When Al3 Li1 Mg1 P4 (Pmn21) is calculated with DFT-r2SCAN, the modulus of rigidity (G) is 40 GPa and the E is 103 GPa.
When C1 Ga1 Ti1 V1 (P63mc) is calculated with DFT-r2SCAN, the modulus of rigidity (G) is 120 GPa and the E is 292 GPa.
When La1 N3 Zr2 (P-3m1) is calculated with DFT-r2SCAN, the modulus of rigidity (G) is 138 GPa and the E is 337 GPa.
When As1 Co2 Gd1 N1 (Cmcm) is calculated with DFT-r2SCAN, the modulus of rigidity (G) is 81 GPa and the E is 206 GPa.
We ran r2SCAN+rVV10 on As2 Ge17 Sn1 (R3m) and found that its modulus of rigidity (G) is 44 GPa and its E is 105 GPa.
We ran r2SCAN+rVV10 on Mg1 Mo1 O6 Te1 (P21212) and found that its modulus of rigidity (G) is 37 GPa and its E is 94 GPa.
When Ni5 Pd3 (R-3m) is calculated with DFT-r2SCAN, the modulus of rigidity (G) is 67 GPa and the E is 179 GPa.
When Ag4 Cd8 I1 In3 Mg1 Se15 (Pm) is calculated with DFT-r2SCAN, the modulus of rigidity (G) is 13 GPa and the E is 37 GPa.
We ran DFT-r2SCAN on Ga3 In8 N11 (P21) and found that its modulus of rigidity (G) is 68 GPa and its E is 179 GPa.
When Cu1 O4 Tc1 (I-4) is calculated with DFT-r2SCAN, the modulus of rigidity (G) is 3 GPa and the E is 7 GPa.
When Ag2HfI2Cl4 (P2/c) is calculated with r2SCAN+rVV10, the modulus of rigidity (G) is 6 GPa and the E is 16 GPa.
When Ca4 Cu3 Ga1 (Amm2) is calculated with DFT-PBEsol, the modulus of rigidity (G) is 19 GPa and the E is 49 GPa.
We ran DFT-r2SCAN on Ca7 O8 Pb1 (Fm-3m) and found that its modulus of rigidity (G) is 73 GPa and its E is 180 GPa.
When Ge5 Lu6 Mg5 O24 (I-42d) is calculated with DFT-r2SCAN, the modulus of rigidity (G) is 84 GPa and the E is 213 GPa.
When Mg3V7C8 (I4/m) is calculated with DFT-r2SCAN, the modulus of rigidity (G) is 130 GPa and the E is 317 GPa.
We ran DFT-r2SCAN on C4 Nb1 Ta2 V1 (Pmmn) and found that its modulus of rigidity (G) is 208 GPa and its E is 511 GPa.
When Ruddlesden-Popper SrLa2Al2O7 (I4/mmm) is calculated with DFT-r2SCAN, the modulus of rigidity (G) is 97 GPa and the E is 247 GPa. When SrLa2Al2O7 (I4/mmm) is measured, the shear modulus is 100 GPa.
When Ge1 Mn2 O6 (P-31m) is calculated with DFT-r2SCAN, the modulus of rigidity (G) is 150 GPa and the E is 377 GPa.
When Al1 O4 Ta1 (P-421m) is calculated with DFT-r2SCAN, the modulus of rigidity (G) is 132 GPa and the E is 334 GPa.
When ZnTa2N4 (Fd-3m) is calculated with DFT-r2SCAN, the modulus of rigidity (G) is 128 GPa and the E is 322 GPa.
We ran DFT-r2SCAN on Ba1 Bi4 Cs1 O18 Rb5 Zr4 (P2/m) and found that its modulus of rigidity (G) is 38 GPa and its E is 93 GPa.
We ran r2SCAN+rVV10 on Na1 Te2 Y1 (R-3m) and found that its modulus of rigidity (G) is 22 GPa and its E is 54 GPa.
When Mg1 N4 Re1 Sc1 (Pnma) is calculated with DFT-r2SCAN, the modulus of rigidity (G) is 69 GPa and the E is 178 GPa.
When Ag3AsS4 (Pmn21) is calculated with DFT-r2SCAN, the modulus of rigidity (G) is 12 GPa and the E is 34 GPa.